According to DFT (r2SCAN), Zr₂Co (space group I4/mcm) has a theoretical bandgap energy of 0.0 eV. Experiment gives it a band gap of 0 eV (a metal, no gap).
At the HISS level, the (001) surface of Ag2SeO4 (space group Fddd) (6.3 Å film) shows an E_vac − E_VBM of 8.6 eV.
According to DFT-PBEsol, Ga substituting for Al in CrMn2Al (space group P4/mmm) (25% Ga) has a density of states N(E) averaged over approximately E_F ± 0.4 eV of 0.927 states/eV per atom, a spin polarisation in the vicinity of the Fermi level of -39.90 %, a net spin magnetic moment per cell of 3.25 μB and a max. atomic spin moment m_s of 0.643 μB.
According to DFT (r2SCAN), the (010) surface of PbCuF4 (space group C2/m) (11.5 Å film) (remark: doubtful: the cells may differ in a second way, such as a distortion that only some of them made, so their differences needn't come from the stated change) has an EA of 6.1 eV.
At the hybrid DFT (HSE06) level, the (110) surface plane of Ba₂P (space group Fd-3m) (11.6 Å film) (remark: doubtful: it includes the strain energy of another functional's geometry) shows a surface energy of 0.5 J m⁻².
According to PET-OMat-S (machine-learned potential), the (10-10) surface plane of Li₃SmBi₂ (space group P-3m1) (4.1 Å film) has a surface energy of 0.8 J m⁻².
At the DD-RSH-CAM level, bismuth oxyselenide (space group I4/mmm) shows a theoretical largest spacing between adjacent energy levels near the Fermi level of 1.025 eV and a theoretical energy gap between occupied and unoccupied states of 1.025 eV.
According to DFT-PBEsol, a W substitutional (WGe) (site 1 of 2) in ST12 germanium (1 in 48) (remark: doubtful) has a substitution energy of 3.6 eV.